double perovskite Cs₂NaVCl₆ (space group Fm-3m)
functional: DFT (PBE)
density ρ: 3.17 g/cm³
E_compound − E_competing phases: 7 meV atom⁻¹
cohesive energy: 3.39 eV atom⁻¹

LiMg2Pt (space group Fm-3m)
functional: r2SCAN meta-GGA
density ρ: 6.41 g/cm³
cohesive energy: 3.32 eV atom⁻¹
total density of states (TDOS) at EF: 0.35 per eV per atom